* InGa2B2As5 (space group R3m): r2SCAN energy of formation -0.03 eV/atom
* IrAsTe (space group Pmn21): SevenNet-0 (machine-learned potential) energy of formation -0.40 eV/atom
* Sr4TeSe3 (space group R-3m): PET-MAD-S 1.6+D3(BJ) (machine-learned potential) energy of formation -2.34 eV/atom
* Cr2PdNi3P3 (space group Amm2): PBEsol energy of formation -0.58 eV/atom
* ScZr2MgN (space group P4/mmm): SG4 energy of formation -0.82 eV/atom
* RhPt2Ga2 (space group P-3m1): HSE06 energy of formation -0.74 eV/atom
* Al2GaBAs4 (space group Pmm2): PBEsol energy of formation -0.18 eV/atom
* NaHF (space group C2/m): rev-vdW-DF2 energy of formation -1.82 eV/atom
* LiHf4InC2 (space group P-6m2): r2SCAN energy of formation -0.63 eV/atom
* VHgBr4 (space group C2/m): r²SCAN+D3(BJ) (remark: not the ground state) energy of formation -1.08 eV/atom
* IrAgCu3 (space group Cm): PET-OMAD-S (machine-learned potential) energy of formation 0.10 eV/atom
* CdPdAu6 (space group I4/mmm): HSE06 energy of formation -0.16 eV/atom
* SrAlZn2Ga (space group Imm2): r2SCAN energy of formation -0.38 eV/atom
* lanthanum yttriate (LaYO3) (space group P21/m): MACE-MPA-0 (machine-learned potential) energy of formation -3.59 eV/atom
* ilmenite-type ZnSnO3 (space group R-3): HSE06 (remark: doubtful: it includes the strain energy of another functional's geometry) energy of formation -1.60 eV/atom
* CaLa2SnN (space group P4/mmm): TM energy of formation -1.08 eV/atom